When ZrH2S (space group R3m) (no spin) is calculated with r²SCAN, the formation energy per atom is -1.03 eV/atom.
We ran r²SCAN on AgCuSiTe3 (space group Cc) and found that its formation energy per atom is -0.10 eV/atom.
We ran r²SCAN on Al3Au4 (space group No. 166) and found that its formation energy per atom is -0.30 eV/atom.
When Ba3O (space group No. 193) is calculated with r2SCAN+rVV10, the formation energy per atom is -1.35 eV/atom.
We ran r²SCAN on Rb3CuSiTe4 (space group P212121) and found that its formation energy per atom is -0.77 eV/atom.
When Be2MgSe3 (space group No. 9) is calculated with r2SCAN+rVV10, the formation energy per atom is -1.06 eV/atom.
We ran r²SCAN on B3C9Li4 (space group No. 38) and found that its formation energy per atom is -0.23 eV/atom.
When GaIn2S3Si (space group No. 164) is calculated with HSE06+D3, the formation energy per atom is -0.56 eV/atom.
We ran r²SCAN on orthorhombic perovskite O3SrTc (space group No. 62) and found that its formation energy per atom is -2.43 eV/atom.
When Se2Ta5 (space group No. 139) is calculated with optB86b-vdW, the formation energy per atom is -0.40 eV/atom.
When B6MoNb2 (space group No. 166) is calculated with r²SCAN, the formation energy per atom is -0.59 eV/atom.
When Al3ILi4Te6 (space group No. 146) is calculated with r²SCAN, the formation energy per atom is -0.93 eV/atom.